{"compound": "KLiAg₃NBr₂", "space_group": "R3m", "method": "DFT (PBEsol)", "remark": "doubtful: the cell and its end members may not have kept one structure", "energy of mixing from KLi4NBr2 and KAg4NBr2 in the R-3m structure [meV/atom]": 1.663}
{"compound": "KLi3AgNBr2", "space_group": "R3m", "method": "PET-OMat-S (machine-learned potential)", "remark": "doubtful: the cell and its end members may not have kept one structure", "energy of mixing from KLi4NBr2 and KAg4NBr2 in the R-3m structure [meV/atom]": -50.82}